Q: What does DFT (PBE) give for SnGe4 in C2/m?
A: The lattice parameter a is 13.92 Å, the cell length b is 4.203 Å, the c is 10.28 Å, the density ρ is 5.182 g/cm³, the average nearest-neighbor distance ⟨dNN⟩ is 2.533 Å and the β (conventional cell) is 119.2 deg.

Task: estimate the DFT (r2SCAN) result for cubic SnGe₃Se₄ in Pm3̄m.
Answer: highest Γ-point phonon frequency of the simulation cell 126.0 cm-1